Calculated properties

crystal & symmetry & case & theory & remark & result \\
\hline
amorphous 3:1:1 indium-gallium-zinc oxide & - & O atom (bonded to 2 In and 1 Ga; 3.89 Å from the defect) at an O vacancy holding two H (charge 0; as two H on metals; the missing O was bonded to 1 In and 3 Zn; nearest metals Zn at 1.9 Å, Zn at 2.1 Å, In at 2.1 Å, Zn at 2.8 Å and Zn at 3.3 Å) & HSE06 on r²SCAN geometries & such values missed their lab check; a learned potential made the glass & C_Q(¹⁷O) -4.00 MHz \\
gas-phase dissociation VMe4⁺ → VMe3 + CH3⁺ & - & - & ωB97M-V//ωB97X-D3(BJ) & not checked against measurements & fragmentation energy at 0 K 4.69 eV \\
RuAl intermetallic & No. 221 & (111) slab, outer planes as cut: Ru/Al/Ru/Al at depths of 0.0/0.9/1.7/2.6 Å & optB88-vdW//rev-vdW-DF2 & not checked against measurements & work function 4.8 eV \\
Si-doped polar orthorhombic (Pca2_1) Hf₀.₅Zr₀.₅O₂ with Si on 3.12% of the cation sites and uncompensated vacancies on 1.56% of the O sites & - & zero stress, single Zr₁₆Hf₁₅SiO₆₃ SQS cell, homogeneous polarization switching with polar and spacer layers interchanged & r²SCAN+rVV10 & - & mean anion displacement relative to the cations 0.544 Å; effective charge of an anion over its travel -1.98 e \\
the aqueous equilibrium [VOF2(H2O)3]⁺ ⇌ [VOF2(OH)(H2O)2] + H⁺ & - & - & LC-ωPBE-D3(BJ)/SMD//B3LYP-D4 with no outer waters and a literature proton hydration energy & the same calculation in ωB97M-V/SMD missed its lab check; the method's mean absolute error on like measurements is 4.1 log units & −log₁₀ Ka (T = 25 °C) -8.5 \\
Rh & No. 225 & exchange of a solute Sb atom with a neighboring Rh vacancy, jump vector (0, 0.5, 0.5) in fractional coordinates, jump length 2.69 Å & RPBE & not checked against measurements & migration energy Em 0.76 eV \\
polar orthorhombic (Pca21) Hf0.5Zr0.5O2 with Ce on 6.25% of the cation sites & - & (111) film at +2% biaxial strain, one quasi-random Hf15Zr15Ce2O64 cell, uniform polarization reversal with the polar and spacer layers swapping roles & r²SCAN+rVV10 & - & mean anion displacement relative to the cations 0.519 Å; effective charge of an anion over its travel -1.94 e \\
the intermediate in the aqueous cleavage of the Si-O bond of SiF2-O in the ring SiF2O(SiH2O)2 (a cluster model of strained SiO2) by OH⁻ & - & 3 further explicit waters, etchant at 1 mol/L, associative path; at this point: adduct & ωB97M-V/SMD//B3LYP-D4 & - & Si(central)–O(leaving) Wiberg index 0.57; IAO partial charge of the central Si 1.95 e; partial charge on the leaving oxygen from intrinsic atomic orbital analysis -1.04 e \\
dissociative attachment process e + PtF₅ → F⁻ + PtF₄ in the gas phase & - & - & ωB97M-V//ωB97X-D3(BJ) & not checked against measurements & reaction threshold energy from thermochemistry at 0 K -2.07 eV \\
bare Si(111), with adatoms and rest atoms (2×2) & - & Cl atom (in Cl3Hf; bonded to Hf; one of 3 alike) of reacted HfCl4 (split into Cl3Hf (on Si) and Cl (on Si)), adsorbate coverage of 0.65 per nm² & HSE06 ΔSCF on r²SCAN+rVV10 geometries & not checked against measurements; the real surface's full reconstruction is left out; other products may be lower & Cl 2p3/2 binding energy shift relative to Cl bonded to Hf in gas-phase HfCl₄ -2.83 eV \\
Ge-doped tetragonal ZrO₂ (P42/nmc) with 6.25% of the cation sites substituted & - & 0% biaxial strain relative to the polar phase's (001) plane, lowest-energy orientation for this phase, one Zr₃₀Ge₂O₆₄ SQS cell & HSE06 on r²SCAN+rVV10 geometries & not checked against measurements & highest occupied state relative to that of the polar Pca2_1 film (anion alignment) -0.14 eV; CBO with respect to the polar Pca21 film, aligned at the anions 0.34 eV \\
diffusion of the Si self-interstitial along the Σ3 (112)[1-10] symmetric tilt grain boundary in fluorite CoSi2 & - & - & RPBE & not checked against measurements; the defect's lowest form includes an antisite, and might come apart & migration energy barrier in the [1-10] direction 0.48 eV; migration energy barrier in the [11-1] direction 1.45 eV; migration barrier along the easiest direction, referenced to bulk -2.14 eV; migration barrier in the easiest direction minus the bulk's, plus the segregation energy -2.39 eV \\
bare Mo(110) versus amorphous SiO2 with 4.1 OH per nm² & - & initial uptake of tricarbonyl(trimethylenemethane)ruthenium after the inhibitor aniline (100 Pa; a layer with a one-molecule gap in each cell wherever it stays), precursor at 10 Pa & transition-state theory on rev-vdW-DF2//r²SCAN+rVV10 (no better than guessing on published processes) & this method missed its lab check on sticking probabilities; first steps on ideal surfaces, not a film's selectivity; one patch of a glass that a learned potential made; the limits are for a further step that takes 1 s or no time; the reference surface relaxed to a lower form; the slab has a lower form; this approach missed its lab check on selectivity; uptake on Mo(110) may be too high & lower bound on the base-10 logarithm of the uptake rate on Mo(110) relative to SiO₂ at 250 °C 7.9; lower bound on the base-10 logarithm of the uptake rate on Mo(110) relative to SiO₂ at 350 °C 7.5; orders of magnitude by which uptake on Mo(110) is faster than on SiO₂ at 250 °C, upper limit 10.3; orders of magnitude by which uptake on Mo(110) is faster than on SiO₂ at 350 °C, upper limit 11.6 \\
gas-phase reaction SiH3(NEtMe) → SiH3 + NEtMe & - & - & a collision-limit estimate on CCSD(T)//PBE0-D3(BJ) & not checked against measurements & upper bound on log10(k∞/s⁻¹) at 200 °C -22.3; upper bound on log10(k∞/s⁻¹) at 300 °C -15.2; upper bound on log10(k∞/s⁻¹) at 400 °C -10.2 \\
(001)-oriented anatase TiO₂ after surface hydroxylation (4.7 × 10¹⁴ terminal OH groups/cm²) & - & F atom (bonded to 2 Ti of the surface) of reacted MoF6 (split into F5MoO (with O from the slab, on Ti) and F (on Ti)), adsorbate coverage of 0.78 per nm² & r²SCAN on r²SCAN+rVV10 geometries & the real surface's full reconstruction is left out; other products may be lower & Q_Bader of F (ground state) -0.72 e; q_Bader(F) with the core hole (hole charge included) -0.01 e; core-hole-induced increase in the adsorbate's Bader electron count (overestimates CT) 0.32 \\
the gas-phase dissociative electron attachment e⁻ + tBuI → CH3CICH3⁻ + CH3 & - & parent molecule: tert-butyl iodide & CCSD(T)//ωB97X-D3(BJ) & not checked against measurements & reaction threshold energy from thermochemistry at 0 K 2.81 eV \\
gas-phase ion-pair formation e⁻ + WF6(NMe3) → WF5(NMe3)⁺ + F⁻ + e⁻ & - & - & r²SCAN-D4//ωB97X-D3(BJ) & not checked against measurements & reaction threshold energy from thermochemistry at 0 K 8.36 eV \\
dissociative electron attachment to gas-phase AgO producing Ag⁻ and O & - & - & B2GP-PLYP-D3(BJ)//ωB97X-D3(BJ) & not checked against measurements & reaction threshold energy from thermochemistry at 0 K 0.70 eV \\
the gas-phase dissociative electron attachment e⁻ + MoCl4(NCMe) → MoCl3(NCMe)⁻ + Cl & - & NCMe: acetonitrile & PBE0-D3(BJ)//ωB97X-D3(BJ) & not checked against measurements & reaction threshold energy from thermochemistry at 0 K 1.21 eV \\
cassiterite (SnO₂) & - & B substitutional on O & r²SCAN with HSE06 band edges & an unsure finite-size correction & ZPL of the conduction-band-to-defect transition (initial charge state +4) 1.46 eV; Franck-Condon shift dFC for capture of an electron by a center of charge +4 0.72 eV; mean energy of the phonons coupled to electron capture by a center of charge +4 36 meV; lower bound on the electron–phonon coupling strength (Huang–Rhys S) for electron capture at defect charge +4 19.9; classical barrier height Eb for radiationless electron capture at defect charge +4 0.20 eV; FWHM at 300 K of the luminescence from electron capture by a centre of charge +4 0.49 eV \\
α-cristobalite SiO2(101) with 4.9 single silanols per nm² & - & reaction O-Hf(C5H5)(NMe2)2* + H2O2 → O-Hf(C5H5)(NMe2)(OOH)* + HNMe2 (co-reactant's ligand exchange; following O-H* + HfCp(NMe2)3 → O-Hf(C5H5)(NMe2)2* + HNMe2; the grafted Hf is bonded to one O of the surface), 1.63 nm² cell & transition-state theory on RPBE//r²SCAN+rVV10 & r2SCAN+rVV10 missed its lab check on barriers; a barrierless path may exist & decadic logarithm of the rate per available site in 1/s, from the gas phase over the barrier, at 1 Torr and 100 °C -6.3; decadic logarithm of the rate per available site in 1/s, from the gas phase over the barrier, at 1 Torr and 200 °C -4.9; decadic logarithm of the rate per available site in 1/s, from the gas phase over the barrier, at 1 Torr and 300 °C -4.0; decadic logarithm of the rate per available site in 1/s, from the gas phase over the barrier, at 1 Torr and 400 °C -3.4; base-10 logarithm of the rate constant (s⁻¹) at 100 °C, with the adsorbed state as the initial state 3.4; base-10 logarithm of the rate constant (s⁻¹) at 200 °C, with the adsorbed state as the initial state 5.2 \\
gas-phase ligand exchange between WO₂Cl₂ and Si₂H₆ to form WH(O)₂Cl and SiH₃SiH₂Cl & - & - & r²SCAN-D4//ωB97X-D3(BJ) & not checked against measurements & enthalpy change of the reaction at 298 K 52.6 kJ/mol \\
bare α-Al2O3(0001) & - & C atom (in C3H9Si; bonded to 3 H and Si; one of 3 alike) of the adsorbed product of the step SiMe3(NMe2) → SiMe3* + NMe2*, coverage 0.73 per nm² & HSE06 ΔSCF on r²SCAN+rVV10 geometries & its lab check passed, but had no case like this; the product may have lower forms & binding energy Eb of the carbon 1s level with respect to the vacuum level of the surface without adsorbates (calibrated to one measured line) 288.17 eV \\
tetragonal (P42/nmc) ZrO2 with Ti on 6.25% of the cation sites & - & clamped to the polar phase's (001) plane at +1% biaxial strain, in its own lowest orientation, one quasi-random Zr30Ti2O64 cell & HSE06 on r²SCAN+rVV10 geometries & not checked against measurements; the tetragonal cell is distorted, and is tetragonal only on average & highest occupied state relative to that of the polar Pca2_1 film (anion alignment) -0.16 eV; CBO with respect to the polar Pca21 film, aligned at the anions 0.34 eV \\